Relaxed structures from a DFT study of Sn on Ga's site at the Ga core of the 90° Shockley partial in GaAs (F-43m)

They can include metastable forms and reference structures, such as a clean host or a free molecule. Learned potentials proposed many of the starting structures, and made any amorphous part.

The defect in the dipole's cell (As288Ga287Sn, charge +2, net moment 1 μB), relaxed in r2SCAN:
576
Lattice="19.6274 -19.6999 0.0151 21.968 19.6999 -0.0305 0 0 16.0337" pbc="T T T"
Ga 22.711 -15.985 0.011
As 15.678 -13.53 0.009
As 22.62 -13.532 0.006
Ga 17.997 -12.706 0.01
Ga 24.899 -12.67 0.006
As 10.98 -10.258 0.019
As 17.967 -10.247 0.008
As 24.877 -10.231 0.002
Ga 20.285 -9.43 0.006
As 20.322 -6.972 0.007
As 27.2 -6.986 0.001
Ga 22.64 -6.151 0.004
Ga 29.505 -6.198 0.019
Ga 8.594 -6.142 0.016
Ga 15.701 -6.141 0.004
As 8.508 -3.68 0.016
As 15.826 -3.683 0.003
As 22.762 -3.692 0.002
As 29.561 -3.742 0.012
Ga 3.8 -2.876 0.008
Ga 18.188 -2.868 0.006
Ga 25.082 -2.863 -0.006
As 18.517 -0.422 0.017
Ga 1.091 0.42 0.014
Ga 20.846 0.423 -0.007
As 35.445 2.825 0.002
As 21.14 2.87 0
As 14.367 3.004 -0.003
Ga 23.473 3.706 -0.005
Ga 37.753 3.713 -0.015
Ga 16.653 3.757 0.002
As 30.601 6.1 0.029
As 16.714 6.189 0.008
As 23.582 6.16 -0.002
Ga 19.01 6.993 -0.001
Ga 25.912 6.97 0.002
Ga 32.938 6.951 -0.003
As 12.135 9.419 -0.012
As 19.024 9.438 0.003
As 25.946 9.431 -0.003
Ga 14.434 10.21 0.027
Ga 28.271 10.248 0.009
Ga 21.321 10.262 -0.007
As 21.279 12.717 -0.011
As 28.244 12.714 -0.009
Ga 16.689 13.465 -0.01
Ga 23.58 13.536 -0.015
As 23.467 15.994 -0.026
Ga 18.847 16.798 -0.022
As 3.436 -0.421 0.061
Ga 7.906 0.424 0.05
Ga 30.586 3.615 0.084
As 14.404 12.647 0.069
Ga 31.872 -3.016 0.215
Ga 13.901 0.623 0.268
As 32.43 -0.627 0.723
Ga 11.647 0.64 1.286
As 34.723 -0.618 1.738
As 12.231 -3.567 1.867
As 28.789 -0.477 1.948
Ga 24.325 0.426 1.933
As 10.982 2.949 1.894
Ga 8.703 7.022 1.948
As 16.98 -16.815 2.009
Ga 19.281 -15.979 2.012
As 19.167 -13.529 2.01
As 26.049 -13.505 1.99
Ga 14.468 -12.745 2.014
Ga 21.469 -12.707 2.008
As 14.465 -10.262 2.009
As 21.437 -10.255 2.007
As 28.307 -10.251 1.991
Ga 30.617 -9.502 2.003
Ga 9.816 -9.406 2.027
Ga 16.798 -9.433 2.014
Ga 23.738 -9.428 2.008
As 30.605 -7.078 2.008
As 16.838 -6.964 2.02
As 23.768 -6.979 2.006
As 9.829 -6.913 2.013
Ga 19.176 -6.152 2.013
Ga 26.072 -6.172 2.002
Ga 12.174 -6.06 1.95
As 5.017 -3.681 2.018
As 19.303 -3.692 2.02
As 26.165 -3.717 1.998
Ga 35.104 -3.037 2.007
Ga 21.642 -2.858 2.003
Ga 28.469 -2.933 2.013
Ga 14.678 -2.816 1.988
As 21.968 -0.411 1.988
Ga 4.622 0.432 2.046
Ga 17.48 0.42 2.049
Ga 39.268 0.433 1.968
As 4.239 2.877 1.995
As 17.714 2.872 2.01
As 24.636 2.871 1.988
Ga 34.153 3.571 2.006
Ga 20.023 3.7 2.007
Ga 27.009 3.666 1.997
Ga 6.491 3.757 1.953
Ga 13.226 3.841 1.967
As 27.087 6.135 2
As 34.1 6.071 1.993
As 20.128 6.154 2.005
As 13.276 6.253 2.003
Ga 29.435 6.935 2.039
Ga 15.584 6.993 2.012
Ga 22.437 6.985 2.003
As 15.584 9.425 2.027
As 22.471 9.442 2
As 29.461 9.423 2.012
Ga 17.875 10.243 2.008
Ga 24.785 10.263 1.999
As 17.832 12.689 2.006
As 24.757 12.725 1.992
Ga 20.117 13.523 1.995
Ga 27.074 13.553 1.996
As 20.003 15.976 1.981
Ga 22.281 16.814 1.977
As 21.958 19.272 1.98
Ga 32.891 -6.301 2.115
Ga 7.336 -2.827 2.053
As 15.171 -0.4 2.083
As 31.708 2.769 2.136
As 32.853 -3.871 2.24
As 7.018 -0.365 2.167
Ga 31.033 0.395 2.453
As 11.655 -0.355 3.636
Ga 11.145 -2.773 3.921
As 38.072 -0.431 3.908
Ga 27.644 0.403 3.902
Ga 35.688 0.415 3.875
Ga 9.887 3.826 3.918
As 9.852 6.248 3.945
As 20.44 -16.82 4.012
Ga 22.724 -15.982 4.011
As 15.674 -13.541 4.013
As 22.616 -13.537 4.011
Ga 17.994 -12.715 4.012
Ga 24.905 -12.716 4.005
As 10.981 -10.27 4.024
As 17.969 -10.257 4.012
As 24.865 -10.273 4.008
Ga 27.159 -9.472 3.999
Ga 13.302 -9.394 4.005
Ga 20.286 -9.437 4.01
As 20.325 -6.981 4.011
As 27.157 -7.042 4.006
As 13.323 -6.902 3.985
Ga 29.467 -6.332 4.012
Ga 22.639 -6.152 4.008
Ga 15.68 -6.113 4.022
Ga 8.665 -6.041 4.022
As 29.458 -3.919 4.001
As 36.236 -3.768 4.03
As 22.758 -3.698 4.004
As 15.775 -3.645 4.034
As 8.683 -3.53 4.019
Ga 3.783 -2.888 4.012
Ga 25.073 -2.876 3.999
Ga 18.16 -2.85 4.02
As 3.448 -0.43 4.003
As 25.345 -0.424 3.973
Ga 1.123 0.427 3.988
Ga 20.869 0.422 4.023
As 28.149 2.826 4.024
As 14.281 2.887 3.961
As 21.154 2.871 4.006
As 35.415 2.857 3.993
As 7.606 3.009 3.984
Ga 16.589 3.693 4.008
Ga 23.488 3.701 3.997
Ga 37.75 3.701 3.974
As 16.682 6.144 4.015
As 23.595 6.162 4.001
Ga 32.939 6.937 4.006
Ga 12.146 7.03 4.006
Ga 18.985 6.964 4.008
Ga 25.925 6.98 4.001
As 19.012 9.415 4.007
As 12.131 9.452 4.011
As 25.967 9.45 3.999
Ga 14.443 10.199 4.039
Ga 21.31 10.249 4.004
Ga 28.297 10.284 4.008
As 21.271 12.705 3.999
As 28.299 12.77 3.995
Ga 16.689 13.482 4.018
Ga 23.572 13.527 3.994
As 23.455 15.983 3.983
Ga 18.849 16.818 3.978
As 18.514 -0.407 4.08
Ga 14.009 0.43 4.064
Ga 30.569 3.607 4.132
As 30.596 6.093 4.072
As 14.423 12.626 4.079
Ga 31.667 -3.044 4.243
Ga 8.019 0.619 4.21
As 31.151 -0.64 4.771
Ga 10.401 0.633 5.467
As 28.848 -0.624 5.761
As 34.776 -0.481 5.924
Ga 39.242 0.423 5.92
As 10.947 2.969 5.924
As 16.958 -16.823 6.011
Ga 19.266 -15.99 6.012
As 19.157 -13.537 6.018
As 26.05 -13.501 6.019
Ga 14.505 -12.702 6.017
Ga 21.462 -12.716 6.016
As 21.428 -10.263 6.017
As 28.31 -10.252 6.003
As 14.483 -10.234 6.006
Ga 30.612 -9.477 6.032
Ga 9.816 -9.411 6.028
Ga 16.814 -9.424 6.015
Ga 23.729 -9.44 6.008
As 30.603 -7.05 6.039
As 16.853 -6.964 6.011
As 23.753 -6.992 6.013
As 9.827 -6.918 6.024
Ga 19.186 -6.152 6.014
Ga 26.058 -6.201 6.011
Ga 12.17 -6.064 6.007
As 26.125 -3.756 6.012
As 5 -3.707 6.009
As 19.315 -3.697 6.01
As 12.221 -3.569 6
Ga 28.424 -3.028 5.986
Ga 7.316 -2.858 6.002
Ga 21.652 -2.864 6.01
Ga 35.078 -2.944 6.016
As 21.984 -0.418 6.017
Ga 4.497 0.439 6.011
Ga 24.304 0.437 5.997
As 4.239 2.889 6
As 17.695 2.867 6.016
As 24.62 2.881 6.009
Ga 13.26 3.738 5.984
Ga 20.017 3.69 6.007
Ga 26.976 3.694 6.001
Ga 34.234 3.688 6.036
Ga 6.501 3.763 6.018
As 20.124 6.148 6.01
As 13.261 6.178 5.997
As 27.076 6.155 6.013
As 34.154 6.15 6.01
Ga 8.71 7.014 5.966
Ga 15.564 6.969 6.022
Ga 22.437 6.974 6.005
Ga 29.42 6.963 6.048
As 15.577 9.407 6.04
As 22.469 9.433 6.006
As 29.455 9.441 6.02
Ga 17.872 10.223 6.012
Ga 24.784 10.251 6.004
As 17.839 12.668 6.01
As 24.751 12.712 5.996
Ga 20.117 13.527 6
Ga 27.067 13.532 5.994
As 20.004 15.986 5.986
Ga 22.285 16.822 5.984
As 21.97 19.282 5.951
Ga 32.899 -6.289 6.093
Ga 14.637 -2.783 6.056
As 6.808 -0.423 6.064
Ga 17.317 0.426 6.071
As 32.866 -3.856 6.172
As 14.907 -0.329 6.196
As 31.908 2.822 6.151
Ga 32.549 0.441 6.459
As 10.178 -0.409 7.714
Ga 10.825 -2.814 7.92
As 25.503 -0.422 7.939
Ga 27.897 0.416 7.897
Ga 35.929 0.391 7.878
Ga 9.874 3.801 7.95
As 20.428 -16.822 8.017
Ga 22.712 -15.984 8.014
As 15.678 -13.53 8.025
As 22.621 -13.532 8.018
Ga 17.997 -12.706 8.025
Ga 24.9 -12.671 8.009
As 10.98 -10.258 8.037
As 17.967 -10.247 8.024
As 24.878 -10.232 8.013
Ga 13.311 -9.42 8.014
Ga 20.286 -9.43 8.021
Ga 27.181 -9.431 8.006
As 20.322 -6.973 8.023
As 27.2 -6.986 8.017
As 13.352 -6.944 7.991
Ga 22.64 -6.151 8.019
Ga 29.504 -6.198 8.036
Ga 8.596 -6.148 8.029
Ga 15.702 -6.142 8.017
As 36.227 -3.794 8.003
As 8.51 -3.686 8.023
As 15.828 -3.684 8.009
As 22.762 -3.692 8.018
As 29.561 -3.742 8.029
Ga 3.807 -2.88 8.021
Ga 18.191 -2.867 8.017
Ga 25.082 -2.863 8.01
As 3.461 -0.421 8.044
As 18.528 -0.423 8.013
As 38.226 -0.438 7.959
Ga 1.104 0.422 8.009
Ga 20.853 0.423 7.999
As 35.445 2.826 8.018
As 7.636 2.892 7.998
As 21.142 2.871 8.014
As 28.185 2.854 7.982
As 14.366 3.004 8.019
Ga 23.475 3.706 8.01
Ga 37.754 3.713 8.001
Ga 16.653 3.758 8.022
As 30.601 6.101 8.046
As 9.843 6.224 7.968
As 16.714 6.19 8.025
As 23.582 6.16 8.014
Ga 12.145 6.994 8
Ga 19.01 6.994 8.016
Ga 25.912 6.97 8.018
Ga 32.937 6.952 8.015
As 12.135 9.419 8.006
As 19.025 9.439 8.02
As 25.946 9.431 8.014
Ga 14.433 10.211 8.045
Ga 28.271 10.247 8.025
Ga 21.322 10.263 8.01
As 21.28 12.718 8.005
As 28.244 12.713 8.008
Ga 16.689 13.465 8.007
Ga 23.582 13.537 8.001
As 23.471 15.996 7.99
Ga 18.848 16.798 7.993
Ga 7.903 0.429 8.054
Ga 30.586 3.615 8.101
As 14.404 12.647 8.086
Ga 31.872 -3.016 8.232
Ga 13.9 0.624 8.292
As 32.429 -0.627 8.741
Ga 11.659 0.629 9.345
As 34.724 -0.617 9.754
As 12.247 -3.576 9.874
Ga 24.324 0.426 9.949
As 10.978 2.944 9.922
Ga 6.463 3.775 9.947
As 16.982 -16.815 10.023
Ga 19.282 -15.98 10.026
As 19.168 -13.529 10.025
As 26.041 -13.492 10.001
Ga 14.469 -12.745 10.031
Ga 21.469 -12.706 10.021
As 14.465 -10.262 10.025
As 21.437 -10.255 10.022
As 28.305 -10.248 10.008
Ga 30.616 -9.501 10.02
Ga 9.816 -9.403 10.046
Ga 16.799 -9.432 10.03
Ga 23.738 -9.429 10.022
As 30.605 -7.077 10.025
As 16.838 -6.963 10.035
As 23.767 -6.979 10.022
As 9.829 -6.908 10.032
Ga 19.176 -6.151 10.029
Ga 26.072 -6.172 10.018
Ga 12.178 -6.064 9.964
As 5.009 -3.692 10.037
As 19.303 -3.69 10.034
As 26.164 -3.716 10.015
Ga 35.105 -3.036 10.023
Ga 21.642 -2.858 10.019
Ga 28.468 -2.932 10.03
Ga 14.695 -2.814 9.998
As 28.788 -0.476 9.965
As 21.967 -0.41 10.001
Ga 17.514 0.418 10.048
Ga 39.275 0.433 9.976
As 4.22 2.885 10.01
As 17.723 2.872 10.024
As 24.636 2.871 10.004
Ga 34.154 3.571 10.023
Ga 20.027 3.702 10.022
Ga 27.009 3.666 10.014
Ga 13.226 3.836 9.995
As 27.088 6.135 10.016
As 34.101 6.071 10.01
As 13.277 6.249 10.023
As 20.13 6.155 10.021
Ga 8.701 7.026 9.965
Ga 15.584 6.993 10.03
Ga 22.438 6.985 10.019
As 15.584 9.425 10.044
As 22.471 9.442 10.017
As 29.462 9.424 10.029
Ga 17.875 10.243 10.025
Ga 24.785 10.261 10.017
As 17.833 12.69 10.023
As 24.754 12.722 10.01
Ga 20.117 13.523 10.011
Ga 27.07 13.544 10.015
As 20.005 15.977 9.997
Ga 22.283 16.815 9.992
As 21.969 19.274 9.982
Ga 32.891 -6.3 10.132
Ga 7.336 -2.866 10.065
As 6.928 -0.406 10.111
As 15.223 -0.403 10.072
Ga 4.565 0.442 10.061
Ga 29.435 6.936 10.056
As 31.708 2.77 10.154
As 32.853 -3.87 10.257
Ga 31.032 0.395 10.47
As 11.801 -0.386 11.663
Ga 11.193 -2.774 11.935
As 38.08 -0.429 11.922
Ga 27.642 0.404 11.92
Ga 35.693 0.415 11.89
Ga 9.881 3.842 11.934
As 20.431 -16.822 12.031
Ga 22.712 -15.977 12.034
As 15.675 -13.541 12.03
As 22.611 -13.533 12.028
Ga 17.996 -12.714 12.029
Ga 24.899 -12.711 12.023
As 10.981 -10.268 12.042
As 17.969 -10.256 12.029
As 24.863 -10.269 12.024
Ga 27.157 -9.47 12.016
Ga 13.303 -9.394 12.022
Ga 20.287 -9.437 12.027
As 20.324 -6.98 12.028
As 27.156 -7.04 12.023
As 13.324 -6.903 12.002
Ga 29.466 -6.332 12.029
Ga 22.638 -6.153 12.025
Ga 15.681 -6.113 12.038
Ga 8.668 -6.027 12.041
As 29.458 -3.918 12.018
As 36.237 -3.767 12.046
As 22.757 -3.698 12.022
As 15.78 -3.644 12.05
As 8.695 -3.504 12.043
Ga 3.776 -2.893 12.031
Ga 25.072 -2.875 12.016
Ga 18.164 -2.848 12.037
As 3.424 -0.433 12.025
As 25.341 -0.423 11.992
Ga 1.107 0.424 12.006
Ga 20.874 0.422 12.041
As 28.148 2.826 12.041
As 14.297 2.875 11.977
As 21.157 2.872 12.022
As 35.417 2.857 12.01
As 7.566 3.104 12.003
Ga 16.595 3.692 12.022
Ga 23.489 3.702 12.013
Ga 37.753 3.701 11.991
As 16.687 6.144 12.031
As 23.596 6.162 12.017
As 9.854 6.261 11.963
Ga 32.939 6.937 12.023
Ga 12.149 7.036 12.022
Ga 18.988 6.964 12.024
Ga 25.927 6.981 12.018
As 19.013 9.415 12.024
As 12.133 9.457 12.028
As 25.968 9.451 12.016
Ga 21.31 10.248 12.021
Ga 28.299 10.286 12.025
As 21.269 12.704 12.015
As 28.302 12.774 12.013
Ga 16.69 13.484 12.035
Ga 23.569 13.524 12.011
As 23.449 15.98 12
Ga 18.851 16.819 11.994
As 18.523 -0.406 12.096
Ga 14.099 0.403 12.064
Ga 30.569 3.607 12.149
As 30.596 6.093 12.088
Ga 14.444 10.202 12.056
As 14.424 12.628 12.096
Ga 31.667 -3.043 12.26
Sn 8.146 0.571 12.252
As 31.151 -0.64 12.788
Ga 10.556 0.614 13.466
As 28.848 -0.624 13.778
As 34.778 -0.481 13.939
Ga 39.242 0.422 13.941
As 10.953 2.976 13.929
As 16.957 -16.823 14.031
Ga 19.265 -15.99 14.034
As 19.157 -13.537 14.037
As 26.04 -13.485 14.044
Ga 14.506 -12.702 14.035
Ga 21.461 -12.715 14.037
As 21.428 -10.262 14.035
As 14.483 -10.234 14.024
As 28.308 -10.25 14.02
Ga 30.611 -9.476 14.048
Ga 9.815 -9.407 14.044
Ga 16.814 -9.423 14.032
Ga 23.729 -9.441 14.028
As 16.852 -6.962 14.029
As 23.753 -6.993 14.031
As 9.827 -6.912 14.043
Ga 19.186 -6.15 14.032
Ga 26.057 -6.201 14.029
Ga 12.174 -6.068 14.026
As 26.124 -3.756 14.029
As 4.987 -3.718 14.027
As 19.313 -3.695 14.03
As 12.234 -3.576 14.024
Ga 28.423 -3.027 14.003
Ga 7.299 -2.868 14.032
Ga 21.65 -2.863 14.029
Ga 35.079 -2.944 14.033
As 21.978 -0.417 14.041
Ga 24.3 0.437 14.018
As 4.22 2.89 14.024
As 17.701 2.867 14.032
As 24.619 2.881 14.027
Ga 13.265 3.737 13.99
Ga 20.02 3.69 14.023
Ga 26.976 3.695 14.018
As 20.125 6.147 14.027
As 13.265 6.178 14.01
As 27.076 6.155 14.03
As 34.155 6.15 14.026
Ga 8.707 7.018 13.984
Ga 15.567 6.969 14.036
Ga 22.437 6.973 14.021
As 22.468 9.431 14.023
As 29.455 9.442 14.038
Ga 17.873 10.223 14.029
Ga 24.782 10.247 14.02
As 17.839 12.668 14.026
As 24.746 12.707 14.014
Ga 20.116 13.527 14.017
Ga 27.06 13.525 14.011
As 20.002 15.985 14.003
Ga 22.282 16.822 14.003
As 21.967 19.283 13.976
As 30.603 -7.049 14.056
Ga 32.9 -6.288 14.11
Ga 14.647 -2.785 14.076
Ga 4.429 0.435 14.055
Ga 17.335 0.425 14.095
Ga 34.235 3.688 14.052
Ga 6.47 3.784 14.06
Ga 29.42 6.964 14.065
As 15.578 9.407 14.056
As 32.867 -3.856 14.189
As 6.696 -0.452 14.168
As 14.939 -0.335 14.221
As 31.909 2.822 14.167
Ga 32.551 0.441 14.474
As 10.186 -0.41 15.681
Ga 10.825 -2.812 15.931
Ga 27.897 0.416 15.914
Ga 35.928 0.391 15.896
As 20.427 -16.822 16.041
Ga 13.311 -9.42 16.033
Ga 27.181 -9.431 16.025
As 13.352 -6.943 16.012
As 36.227 -3.795 16.02
As 25.503 -0.422 15.957
As 38.225 -0.437 15.979
As 7.636 2.89 16.009
As 28.185 2.854 15.999
Ga 9.871 3.8 15.957
As 9.844 6.223 15.981
Ga 12.146 6.993 16.012
